crystal, space group, case, functional, result
Al1 Cs2 F6 Na1, "Fm-3m, #225", "neutral aluminum monovacancy (V_Al), relative to the pure elements, supercell of 40 atoms", SevenNet-0 (machine-learned potential), energy of formation 15.18 eV
Pd9Al2Bi, P4/mmm, "Ni substituting for Pd (site 1 of 4), 1 in 36", PBEsol, electronic density of states near the Fermi level (within about 0.4 eV) 0.582 states/eV per atom
K2PbSn2Se4, C2/m, "(010) surface, 8.3 Å film", HISS+SOC, ionization energy 4.47 eV
Ca1 Ga3 Pt4 Sr2, "C222, #21", "cobalt at the platinum position (Co_Pt) (site 3 of 3), sublattice concentration 1/12", HSE06, energy of substitution 3.53 eV